Calculated properties

r2SCAN+U predicts that AlV$_2$O$_4$ (Imma, no. 74) has a crystallographic density D$_x$ of 4.63 g/cc and an energy relative to the most stable decomposition products of 176 meV atom⁻¹.
r2SCAN+rVV10 gives Mg2Ga2PN5 (Pna21) a crystallographic density D$_x$ of 4.36 g/cc, an energy relative to the most stable decomposition products of 5 meV atom⁻¹ and a cohesive energy (E$_{coh}$) of 4.71 eV per atom.
DFT-r2SCAN predicts that Cr2CoGa (Pmma) has a crystallographic density D$_x$ of 7.85 g/cc, an energy relative to the most stable decomposition products of 12 meV atom⁻¹, a cohesive energy (E$_{coh}$) of 3.72 eV per atom and a D(E$_F$) of 0.22 per eV per atom.
DFT (LDA) predicts that CuBi (P2$_1$/c, no. 14) has a crystallographic density D$_x$ of 10.17 g/cc, an energy relative to the most stable decomposition products of 48 meV atom⁻¹ and a D(E$_F$) of 0.26 per eV per atom.